Calculated properties

r2SCAN+rVV10 gives C8H10N4O2 (space group #14) a hole effective mass mh* at 4° from [100] of 3.2 m_0, a hole effective mass along the b axis of 3.3 m_0 and a hole effective mass at 4° from the normal to the ab plane of 32 m_0.